Relaxed structures from a DFT study of interstitial Ga near the interface of amorphous Al2O3 on amorphous InGa3Zn2O8

They can include metastable forms and reference structures, such as a clean host or a free molecule. Learned potentials proposed many of the starting structures, and made any amorphous part.

A periodic cell (Al52Ga31In10O158Zn20, charge +2, net moment 1 μB), relaxed in r2SCAN:
271
Lattice="11 0 0 0 11 0 0 0 25.3497" pbc="T T T"
O 7.88 9.412 0.236
Ga 8.342 3.976 0.253
O 0.33 9.992 0.317
In 2.499 3.919 0.435
O 5.565 7.169 0.558
Zn 7.544 0.355 0.733
Zn 3.625 0.715 0.726
Ga 5.528 5.242 0.957
Ga 3.465 7.36 0.991
Ga 9.611 9.169 0.96
O 8.968 5.539 1.121
O 5.837 3.236 1.214
O 3.678 5.481 1.17
O 1.56 7.792 1.224
In 0.022 6.265 1.333
O 8.932 2.893 1.636
O 3.027 2.338 1.682
Zn 10.871 2.938 1.722
O 3.334 10.113 1.716
O 0.373 1.075 1.803
Zn 1.479 9.759 1.924
O 8.991 10.624 2.128
O 6.245 0.38 2.191
O 0.767 4.494 2.355
O 9.857 7.863 2.359
Ga 6.029 2.126 2.628
Zn 8.318 6.463 2.737
O 6.011 5.537 2.777
O 3.983 7.832 2.756
O 7.226 8.041 2.978
Ga 10.297 0.425 3.172
Zn 8.635 3.749 3.292
Ga 5.642 7.292 3.368
Ga 3.898 9.886 3.431
In 7.284 10.033 3.436
Ga 2.816 2.042 3.451
O 0.391 9.885 3.602
O 0.929 6.745 3.829
O 7.261 2.489 3.947
O 4.636 2.575 3.858
Zn 4.751 4.605 3.869
Ga 10.727 8.131 3.964
O 2.911 0.37 4.105
Ga 1.259 4.836 4.087
Zn 2.778 7.159 4.229
O 10 1.891 4.29
O 8.687 5.318 4.301
O 5.443 9.776 4.411
O 1.758 2.971 4.585
O 3.1 5.256 4.672
O 8.635 10.712 4.888
O 2.964 8.912 4.981
Zn 1.658 10.383 5.101
Ga 8.302 1.555 5.189
O 5.223 7.219 5.178
Ga 5.461 2.483 5.558
O 5.859 4.289 5.594
O 10.031 8.023 5.62
Zn 10.674 2.945 5.848
O 0.498 4.725 5.812
Ga 4.608 8.833 5.948
O 6.645 1.196 6.128
In 7.756 5.043 6.185
Zn 4.742 5.857 6.391
O 8.72 2.93 6.461
In 2.424 3.862 6.514
Zn 10.705 6.336 6.557
In 9.045 9.56 6.616
O 4.024 2.426 6.736
O 0.62 10.307 6.653
O 4.466 10.431 6.966
O 7.016 9.16 7.165
Ga 6.243 10.811 7.308
O 0.939 2.495 7.402
O 9.119 5.848 7.473
O 1.289 7.039 7.455
O 6.269 5.971 7.637
Zn 1.489 0.636 7.692
O 4.168 8.008 7.729
Ga 0.863 8.758 7.697
O 3.612 5.068 7.754
O 8.847 0.25 7.935
Ga 4.379 1.88 8.448
In 7.959 2.156 8.357
O 10.098 8.895 8.371
Ga 3.805 9.748 8.637
O 6.049 1.104 8.678
Zn 2.828 6.688 8.664
In 6.111 7.803 8.715
O 3.071 0.699 8.883
Ga 5.396 4.781 8.908
O 2.013 9.398 8.947
O 7.075 3.927 9.053
Ga 0.346 2.705 9.169
Zn 8.738 5.047 9.157
O 9.607 3.183 9.401
O 0.227 0.824 9.55
Ga 9.584 10.849 9.64
O 4.455 3.247 9.675
Ga 9.488 7.817 9.702
O 5.379 9.624 9.652
O 1.584 3.898 9.841
O 4.86 6.26 9.941
O 7.743 7.355 9.883
O 10.03 6.179 10.287
Zn 1.805 10.977 10.311
O 8.166 0.896 10.389
Zn 6.24 0.174 10.512
O 2.133 6.808 10.63
Ga 3.047 3.289 10.845
O 9.807 9.345 10.841
In 0.686 5.351 11.155
In 9.013 2.581 11.423
O 2.822 9.804 11.378
Zn 7.722 6.315 11.529
O 2.393 1.722 11.586
Ga 4.386 6.324 11.708
Ga 2.164 8.216 11.842
O 10.854 3.473 11.918
O 5.18 0.924 12.005
O 8.103 4.462 11.971
O 3.523 4.622 12.069
O 10.341 0.89 12.319
O 6.028 6.815 12.427
Zn 3.555 0.117 12.55
Ga 9.883 8.754 12.585
Ga 1.028 1.431 12.823
O 3.503 7.475 12.925
O 8.46 7.655 12.871
O 0.621 8.117 12.937
O 7.861 1.645 13.087
Ga 6.053 1.781 13.317
O 0.485 5.502 13.322
Ga 6.756 8.164 13.522
Al 10.867 3.912 13.627
Al 7.675 4.308 13.644
O 1.927 0.037 13.659
Ga 9.173 0.485 13.687
O 6.022 3.6 13.656
Zn 4.156 4.167 13.783
O 6.714 9.988 13.786
O 9.702 9.802 14.102
O 0.98 2.672 14.172
Al 0.691 6.916 14.293
O 9.243 3.64 14.354
O 7.486 5.699 14.719
Al 3.779 7.546 14.71
O 4.261 5.735 15.033
O 5.561 1.355 15.113
O 5.771 7.651 15.102
O 2.149 6.832 15.233
O 3.37 9.284 15.169
O 10.3 7.233 15.318
Al 2.004 10.496 15.32
Al 6.511 10.818 15.309
O 3.336 3.44 15.508
Ga 9.172 2.128 15.564
Al 5.922 5.838 15.679
Al 9.931 9.001 15.688
Al 8.677 6.542 15.816
Al 1.54 2.645 15.898
Al 2.678 5.227 15.922
O 8.113 0.236 16.018
O 1.008 4.474 15.981
O 8.297 8.322 16.083
O 0.547 9.711 16.117
O 2.241 1.046 16.161
Al 4.863 2.692 16.219
O 10.732 2.361 16.528
O 5.911 4.162 16.5
O 5.765 9.839 16.527
O 9.075 5.047 16.728
Al 6.614 8.279 16.809
Al 4.118 9.36 16.802
O 7.925 2.582 16.931
Al 10.611 4.235 17.086
O 6.955 6.424 17.11
O 4.335 7.686 17.203
Al 7.507 4.252 17.352
O 2.852 10.178 17.591
Al 7.932 0.968 17.663
O 4.388 1.937 17.716
O 2.938 5.38 17.685
O 1.692 2.782 17.95
Al 1.118 9.585 17.889
Al 2.712 1.026 17.997
O 1.554 7.851 18.204
Al 3.128 7.059 18.293
O 0.274 5.435 18.441
O 6.514 0.444 18.471
O 9.43 0.721 18.53
O 7.019 8.516 18.537
O 10.417 9.029 18.459
O 0.979 0.304 18.596
Al 10.906 1.875 18.555
O 9.972 3.408 18.579
Al 1.797 4.422 18.627
Al 7.405 6.799 18.931
Al 10.937 7.317 18.986
O 7.612 4.723 19.078
O 9.188 6.7 19.087
Al 5.185 1.447 19.294
Al 9.482 4.922 19.343
Al 9.593 10.222 19.484
O 4.753 9.286 19.629
Al 6.457 9.922 19.63
O 3.459 0.846 19.72
O 3.585 6.795 19.957
O 6.092 6.399 20.07
O 6.074 2.831 20.162
O 0.595 1.99 20.284
O 2.098 4.368 20.336
O 8.098 10.152 20.33
Al 1.094 0.231 20.511
Al 6.223 4.644 20.542
O 2.096 9.718 20.56
O 5.758 0.387 20.748
O 0.421 7.274 20.686
Al 5.04 7.798 20.687
Al 3.818 10.326 20.778
O 10.551 10.427 20.894
O 9.901 4.73 20.995
Al 3.159 5.584 21.14
Al 1.442 3.028 21.374
O 6.425 8.684 21.421
Al 6.665 1.73 21.525
O 4.55 4.548 21.455
Al 1.829 8.188 21.604
Al 0.287 5.802 21.819
O 3.721 8.434 21.881
O 8.345 2.287 22.001
O 7.278 4.862 22.04
Al 7.768 9.599 21.976
Al 8.848 4.04 22.234
O 2.037 6.38 22.208
O 1.152 0.474 22.31
O 2.85 2.435 22.283
O 0.698 4.064 22.541
O 3.991 10.936 22.562
Al 4.281 3.341 22.712
Al 10.762 10.257 22.674
O 9.243 9.082 22.788
O 7.227 0.107 22.911
O 5.751 2.399 22.894
Al 2.604 0.857 23.117
O 10.135 6.108 23.084
O 5.116 6.536 23.096
O 0.929 8.89 23.077
Al 6.641 5.828 23.411
Al 8.543 1.346 23.531
Al 4.298 8.009 23.486
Al 5.475 10.868 23.559
Al 9.384 7.525 23.665
O 10.068 0.528 23.929
O 9.312 3.777 23.96
O 7.668 7.16 24.003
Al 0.058 4.151 24.15
O 5.532 9.182 24.094
O 4.148 3.527 24.452
O 2.989 8.076 24.646
O 2.169 0.669 24.765
Al 5.788 2.614 24.812
O 6.678 4.642 24.796
Al 1.158 8.457 24.834
O 7.597 1.948 24.9
O 5.198 0.89 24.959
O 0.534 2.716 25.128
O 1.01 5.276 25.093
O 10.364 7.819 25.099
Al 6.687 8.238 25.068
Al 0.468 0.856 25.295

A periodic cell (Al52Ga31In10O158Zn20, charge +2, net moment 1 μB), relaxed in r2SCAN:
271
Lattice="11 0 0 0 11 0 0 0 25.3497" pbc="T T T"
Ga 8.337 3.906 0.305
O 7.869 9.412 0.263
O 0.328 9.964 0.327
In 2.527 3.921 0.478
Zn 7.379 0.311 0.551
Zn 3.667 0.686 0.704
O 5.612 7.222 0.758
Ga 5.545 5.246 0.963
Ga 3.473 7.372 1.014
Ga 9.613 9.139 0.954
O 9.01 5.463 1.125
O 5.867 3.202 1.231
O 3.7 5.494 1.186
O 1.553 7.763 1.22
In 0.035 6.223 1.259
O 3.09 2.307 1.692
O 8.988 2.821 1.671
Zn 10.921 2.917 1.738
O 3.369 10.094 1.721
O 0.451 1.055 1.804
Zn 1.518 9.704 1.92
O 6.298 0.335 2.17
O 9.059 10.538 2.197
O 0.865 4.477 2.316
O 9.904 7.795 2.323
Ga 6.048 2.066 2.627
Zn 8.356 6.404 2.731
O 6.052 5.482 2.787
O 3.976 7.824 2.807
Ga 10.386 0.373 3.142
O 7.302 7.989 3.055
Zn 8.649 3.632 3.328
Ga 5.676 7.26 3.293
Ga 3.936 9.848 3.443
In 7.362 10.001 3.427
Ga 2.868 1.985 3.454
O 0.449 9.823 3.611
O 4.687 2.508 3.897
Zn 4.822 4.55 3.902
O 1.007 6.72 3.863
Ga 10.756 8.068 3.943
O 7.26 2.353 4.025
O 2.929 0.318 4.123
Ga 1.336 4.821 4.068
O 10.047 1.796 4.297
O 8.743 5.23 4.273
Zn 2.839 7.136 4.338
O 5.505 9.8 4.401
O 1.804 2.929 4.575
O 3.171 5.207 4.7
O 8.606 10.638 5.04
O 5.315 7.189 5.147
O 3.051 8.896 5.06
Zn 1.688 10.312 5.122
Ga 8.378 1.476 5.239
Ga 5.566 2.414 5.582
O 5.936 4.234 5.609
O 10.04 7.951 5.592
Zn 10.78 2.903 5.795
O 0.575 4.683 5.793
Ga 4.754 8.821 5.928
In 7.827 5.015 6.146
O 6.783 1.24 6.402
Zn 4.83 5.857 6.403
O 8.851 2.872 6.462
In 2.506 3.808 6.504
Zn 10.768 6.293 6.537
In 9.137 9.502 6.716
O 0.619 10.224 6.672
O 4.123 2.366 6.767
O 4.644 10.382 7.011
O 7.13 9.085 7.281
O 0.984 2.455 7.412
O 1.417 6.95 7.383
O 9.224 5.675 7.46
Ga 6.393 10.738 7.522
Zn 1.474 0.576 7.702
O 6.362 5.864 7.664
O 4.278 7.914 7.674
Ga 0.933 8.65 7.678
O 3.702 5.006 7.754
In 7.962 2.162 8.281
O 10.175 8.616 8.286
O 8.788 0.191 8.368
Ga 4.441 1.759 8.471
Zn 2.912 6.644 8.637
Ga 3.851 9.63 8.581
O 3.111 0.577 8.838
In 6.194 7.694 8.755
O 6.108 1.012 8.906
Ga 5.41 4.692 8.914
O 2.085 9.242 8.95
Ga 0.353 2.616 9.17
O 7.108 3.849 9.195
Zn 8.691 5.081 9.176
O 0.304 0.732 9.515
O 9.586 3.018 9.514
O 4.451 3.164 9.671
Ga 9.632 7.686 9.724
O 5.343 9.442 9.676
O 1.552 3.843 9.869
O 4.932 6.18 9.946
O 7.882 7.135 9.855
Ga 9.61 10.861 10.062
O 10.177 6.037 10.284
Zn 1.862 10.85 10.266
O 2.314 6.78 10.718
Zn 6.041 10.924 10.675
Ga 3.045 3.22 10.829
O 10.159 9.162 10.818
O 7.943 10.796 11.08
In 0.818 5.3 11.238
O 2.936 9.78 11.389
O 2.314 1.684 11.539
In 9.078 2.802 11.542
Zn 7.661 6.323 11.612
Ga 4.277 6.364 11.664
O 10.091 0.859 11.909
Ga 2.22 8.241 11.918
O 3.48 4.589 12.042
O 5.09 0.939 12.114
O 10.963 3.399 12.149
O 8.222 4.57 12.203
O 5.96 6.96 12.346
Zn 3.383 0.221 12.584
Ga 0.776 1.47 12.632
Ga 9.965 8.694 12.583
O 8.418 7.752 12.834
Ga 8.413 0.018 12.852
O 3.467 7.426 13.037
O 0.674 8.124 12.992
O 7.835 1.814 13.105
Ga 5.986 1.939 13.302
O 0.522 5.514 13.337
Ga 6.719 8.218 13.5
O 1.639 10.983 13.47
O 6.029 3.734 13.691
Zn 4.137 4.276 13.772
O 6.861 10.143 13.794
Al 0.047 3.938 13.923
Al 7.766 4.273 13.856
O 9.624 9.951 13.931
O 0.956 2.453 14.184
Al 0.654 6.929 14.315
O 9.361 3.634 14.659
O 7.513 5.743 14.792
Al 3.687 7.543 14.85
Ga 9.531 1.408 15.077
O 5.563 1.477 15.107
O 4.214 5.755 15.074
O 5.772 7.718 15.063
O 3.25 9.345 15.086
Al 1.878 10.531 15.133
O 10.22 7.334 15.227
O 2.052 6.792 15.294
Al 6.523 10.985 15.362
O 3.254 3.465 15.456
Al 9.862 9.111 15.534
Al 5.885 5.898 15.665
O 0.743 4.318 15.777
Al 1.502 2.524 15.907
Al 2.514 5.152 15.888
Al 8.662 6.655 15.888
O 8.133 0.45 16.022
O 2.322 0.974 16.049
O 8.255 8.446 16.033
O 0.454 9.813 16.021
Al 4.798 2.781 16.195
O 10.661 1.999 16.432
O 5.689 9.91 16.434
O 5.872 4.219 16.501
Al 9.926 3.708 16.577
Al 6.586 8.373 16.744
Al 4.017 9.443 16.713
O 9.044 5.247 16.904
O 4.091 7.708 16.968
O 8.185 2.905 17.067
O 6.862 6.524 17.111
Al 7.395 4.443 17.419
O 2.624 5.354 17.615
Al 8.022 1.265 17.659
O 4.387 2.011 17.676
O 2.865 10.232 17.655
O 1.694 2.706 17.797
Al 1.064 9.702 17.814
Al 2.738 1.069 17.965
Al 2.92 7.046 18.152
O 1.468 8.023 18.175
O 10.436 3.627 18.34
O 6.562 0.639 18.355
O 10.352 9.226 18.421
Al 10.996 1.893 18.512
Al 1.309 4.422 18.499
O 6.895 8.638 18.463
O 0.983 0.337 18.59
O 9.419 0.916 18.638
O 0.235 5.841 18.664
Al 7.337 6.947 18.967
Al 10.858 7.555 19.044
O 7.622 4.874 19.103
Al 9.578 5.182 19.06
O 9.081 6.962 19.074
Al 5.2 1.629 19.267
Al 6.426 10.116 19.478
Al 9.538 10.356 19.502
O 3.463 1.004 19.687
O 4.763 9.405 19.653
O 3.527 6.858 19.779
O 6.027 6.49 20.066
O 0.588 2.013 20.246
O 6.089 2.946 20.176
O 2.011 4.33 20.16
O 8.019 10.15 20.29
Al 1.063 0.268 20.527
O 5.749 0.508 20.641
Al 6.23 4.746 20.566
Al 4.977 7.89 20.639
O 2.155 9.829 20.629
Al 3.847 10.534 20.703
O 9.888 4.835 20.755
O 0.269 7.561 20.773
Al 3.051 5.593 20.898
O 10.506 10.496 20.913
Al 1.426 3.083 21.305
O 4.485 4.681 21.425
Al 6.7 1.774 21.585
Al 0.162 5.896 21.648
Al 1.805 8.251 21.598
O 6.35 8.632 21.575
O 3.681 8.265 21.899
O 8.375 2.441 21.978
O 1.911 6.338 22.011
Al 7.685 9.645 21.963
O 7.287 4.971 22.056
Al 8.957 4.295 22.167
O 1.118 0.549 22.323
O 2.818 2.532 22.298
O 0.525 4.046 22.438
O 3.994 10.981 22.513
Al 4.252 3.478 22.712
Al 10.718 10.305 22.689
O 7.11 0.178 22.805
O 9.184 9.134 22.795
O 5.733 2.536 22.881
O 9.88 6.033 22.907
Al 2.601 0.912 23.089
O 0.921 8.948 23.091
Al 6.658 5.833 23.477
O 5.077 6.432 23.459
Al 4.293 7.957 23.5
Al 5.465 10.836 23.521
Al 8.796 1.784 23.587
Al 9.332 7.536 23.606
O 10.094 0.614 23.968
O 9.359 3.642 23.962
Al 0.127 4.038 24.115
O 7.659 7.171 24.078
O 5.478 9.178 24.155
O 4.139 3.535 24.48
O 2.216 0.626 24.745
O 2.977 8.069 24.659
Al 5.788 2.643 24.781
O 6.72 4.634 24.848
Al 1.159 8.459 24.818
O 5.262 0.88 24.939
O 7.608 2.009 24.892
O 1.012 5.242 25.013
O 10.369 7.777 25.025
O 0.617 2.678 25.142
Al 6.653 8.239 25.108
Al 0.519 0.819 25.297

A periodic cell (Al52Ga31In10O158Zn20, charge +3), relaxed in r2SCAN:
271
Lattice="11 0 0 0 11 0 0 0 25.3497" pbc="T T T"
O 7.886 9.419 0.223
Ga 8.332 3.926 0.282
O 0.308 9.945 0.285
In 2.512 3.929 0.475
Zn 7.553 0.356 0.659
Zn 3.637 0.702 0.72
O 5.583 7.204 0.692
Ga 9.609 9.126 0.934
Ga 5.53 5.236 0.967
Ga 3.47 7.371 1.003
O 9.001 5.482 1.103
O 5.839 3.218 1.217
O 3.685 5.494 1.182
O 1.546 7.763 1.203
In 0.034 6.221 1.27
O 8.987 2.836 1.636
O 3.059 2.318 1.692
Zn 10.925 2.902 1.729
O 3.349 10.081 1.691
O 0.423 1.034 1.775
Zn 1.494 9.714 1.902
O 9.035 10.579 2.144
O 6.314 0.374 2.166
O 0.858 4.472 2.298
O 9.895 7.818 2.315
Ga 6.047 2.104 2.629
Zn 8.336 6.439 2.7
O 6.055 5.507 2.776
O 3.976 7.826 2.787
O 7.279 8.035 2.962
Ga 10.36 0.388 3.142
Zn 8.669 3.69 3.287
Ga 5.677 7.285 3.29
Ga 3.923 9.86 3.411
In 7.355 10.027 3.435
Ga 2.875 2.024 3.466
O 0.427 9.842 3.589
O 0.98 6.734 3.812
O 4.689 2.557 3.899
Zn 4.828 4.612 3.932
Ga 10.739 8.088 3.948
O 7.28 2.439 3.984
O 2.929 0.339 4.088
Ga 1.324 4.837 4.052
O 8.749 5.287 4.243
O 10.056 1.848 4.261
Zn 2.808 7.157 4.303
O 5.495 9.803 4.365
O 1.805 2.965 4.577
O 3.155 5.248 4.691
O 3.044 8.91 5.021
O 8.638 10.696 4.998
O 5.361 7.207 5.137
Zn 1.687 10.337 5.088
Ga 8.376 1.544 5.2
Ga 5.541 2.48 5.595
O 5.926 4.295 5.633
O 10.076 8.028 5.623
Zn 10.796 2.934 5.782
O 0.56 4.73 5.771
Ga 4.748 8.837 5.893
In 7.83 5.061 6.116
O 6.78 1.292 6.328
O 8.85 2.932 6.434
In 2.511 3.907 6.504
Zn 4.832 5.96 6.465
Zn 10.767 6.328 6.545
In 9.181 9.612 6.737
O 0.653 10.273 6.657
O 4.103 2.428 6.774
O 4.635 10.424 6.94
O 7.169 9.184 7.273
O 1.027 2.53 7.385
O 9.199 5.751 7.438
O 1.416 6.973 7.383
Ga 6.372 10.813 7.434
Zn 1.538 0.648 7.645
O 4.324 7.944 7.62
Ga 0.937 8.682 7.646
O 6.383 5.921 7.711
O 3.696 5.082 7.784
O 8.892 0.308 8.306
In 7.995 2.24 8.277
O 10.206 8.727 8.343
Ga 4.435 1.832 8.481
Ga 3.876 9.669 8.515
Zn 2.875 6.709 8.713
In 6.237 7.782 8.748
O 3.152 0.591 8.832
O 6.123 1.083 8.833
Ga 5.411 4.773 8.947
O 2.142 9.208 8.9
Ga 0.398 2.668 9.14
O 7.12 3.91 9.235
Zn 8.659 5.188 9.155
O 0.421 0.769 9.406
O 9.641 3.119 9.477
O 5.324 9.488 9.646
O 4.45 3.236 9.679
Ga 9.672 7.814 9.806
O 1.515 3.929 9.916
O 4.864 6.295 9.949
O 7.9 7.313 9.908
Ga 9.699 10.938 10.003
Zn 1.852 10.756 10.189
O 10.07 6.101 10.356
Zn 6.033 10.99 10.575
Ga 3.038 3.35 10.835
O 2.078 6.851 10.75
O 10.264 9.262 10.9
O 7.941 10.786 10.896
In 0.711 5.359 11.335
O 2.899 9.778 11.386
In 9.153 2.897 11.503
O 10.143 1.01 11.619
O 2.388 1.826 11.633
Ga 4.478 6.42 11.733
Zn 7.951 6.43 11.661
O 3.56 4.707 12.029
Ga 2.198 8.241 11.975
O 5.16 0.964 12.081
O 8.345 4.628 12.249
O 0.103 3.404 12.268
O 6.158 6.932 12.385
Zn 3.423 0.278 12.478
Ga 0.763 1.467 12.531
Ga 8.233 0.068 12.65
Ga 10.079 8.953 12.726
O 7.882 1.855 12.977
O 3.577 7.491 12.999
O 8.604 7.877 12.98
O 0.709 8.226 13.216
Ga 6.061 1.972 13.263
O 1.7 0.026 13.409
O 0.139 5.582 13.424
Ga 6.841 8.202 13.556
O 6.115 3.755 13.689
Zn 4.232 4.236 13.702
O 6.87 10.126 13.726
O 9.617 10.475 13.696
Al 7.823 4.32 13.878
Al 10.913 3.89 14
O 0.252 1.953 14.299
Al 0.554 6.919 14.434
O 9.288 3.715 14.78
O 7.561 5.797 14.808
Al 3.663 7.483 14.819
O 4.269 5.737 15.026
O 5.714 1.448 15.075
O 5.821 7.712 15.083
O 3.149 9.284 15.111
Al 1.815 10.48 15.055
Ga 10.059 0.58 15.186
O 2.075 6.649 15.192
O 3.421 3.357 15.297
Al 6.66 10.947 15.305
O 0.979 4.091 15.494
Al 5.923 5.897 15.645
O 10.377 7.241 15.713
O 0.143 10.066 15.747
Al 2.613 4.997 15.752
Al 1.302 2.352 15.902
O 8.276 0.344 16.002
O 2.266 0.893 16.036
Al 8.69 6.569 15.988
Al 4.904 2.738 16.106
O 8.315 8.376 16.135
O 5.771 9.885 16.363
O 5.879 4.217 16.466
Al 10.032 8.867 16.479
O 10.567 1.853 16.556
Al 9.604 3.441 16.599
Al 4.098 9.43 16.606
Al 6.627 8.337 16.754
O 4.064 7.696 16.929
O 8.954 5.109 17.003
O 8.016 2.799 17.207
O 6.833 6.486 17.153
Al 7.288 4.395 17.506
O 2.6 5.263 17.501
Al 8.041 1.117 17.637
O 4.456 2.031 17.624
O 3.223 10.341 17.731
O 1.683 2.64 17.755
Al 2.837 1.153 17.908
Al 2.924 6.93 18.065
O 1.529 8.061 18.204
O 10.427 3.554 18.285
O 10.163 9.071 18.251
O 6.572 0.538 18.357
Al 1.276 4.363 18.416
Al 10.995 1.798 18.483
O 6.875 8.591 18.488
O 1.067 0.234 18.637
O 9.438 0.796 18.643
O 0.23 5.81 18.551
Al 1.927 9.677 18.679
Al 9.563 5.117 18.985
Al 7.305 6.89 18.995
Al 10.843 7.48 19.006
O 9.066 6.894 19.061
Al 5.261 1.616 19.22
O 7.554 4.861 19.163
Al 6.428 10.046 19.501
Al 9.528 10.238 19.473
O 3.505 1.065 19.676
O 3.487 6.813 19.721
O 4.74 9.385 19.699
O 1.97 4.298 20.09
O 5.984 6.474 20.101
O 0.544 1.987 20.238
O 6.107 2.907 20.169
O 8.028 10.104 20.307
O 2.188 9.803 20.459
Al 1.021 0.293 20.552
O 5.743 0.479 20.636
Al 6.208 4.716 20.582
O 9.886 4.794 20.694
O 0.291 7.526 20.711
Al 4.952 7.868 20.664
Al 3.99 10.646 20.724
Al 3.034 5.539 20.837
O 10.553 10.357 20.852
Al 1.401 3.082 21.27
O 4.449 4.62 21.377
Al 6.696 1.758 21.593
Al 0.136 5.838 21.612
Al 1.801 8.13 21.631
O 6.323 8.641 21.568
O 3.628 8.232 21.895
O 8.373 2.418 21.963
O 1.892 6.265 21.97
Al 7.664 9.63 21.986
Al 8.945 4.275 22.132
O 7.276 4.945 22.052
O 1.145 0.441 22.302
O 2.775 2.509 22.278
O 0.492 4.025 22.411
O 3.989 10.974 22.517
Al 4.223 3.454 22.7
Al 10.702 10.236 22.675
O 7.088 0.17 22.797
O 9.851 6.023 22.845
O 9.18 9.107 22.781
O 5.713 2.526 22.867
Al 2.593 0.902 23.101
O 0.916 8.883 23.055
O 5.066 6.417 23.356
Al 6.645 5.822 23.467
Al 4.292 7.94 23.496
Al 8.789 1.78 23.581
Al 9.318 7.504 23.601
Al 5.46 10.842 23.565
O 10.094 0.596 23.913
O 9.346 3.638 23.938
Al 0.116 4.02 24.102
O 7.641 7.166 24.062
O 5.469 9.169 24.144
O 4.11 3.537 24.458
O 2.964 8.042 24.635
O 2.192 0.607 24.74
Al 5.767 2.637 24.781
O 6.706 4.628 24.832
Al 1.151 8.428 24.812
O 5.194 0.907 24.929
O 7.598 1.989 24.883
O 0.989 5.233 24.994
O 10.368 7.747 25.003
O 0.601 2.658 25.115
Al 6.656 8.247 25.109
Al 0.499 0.804 25.283
